Simulation summary

HSE predicts that PbGeBr4 [C2/m] (remark: doubtful: it includes the strain energy of another functional's geometry) has a structural energy difference relative to the C2 form of 13.18 meV/atom.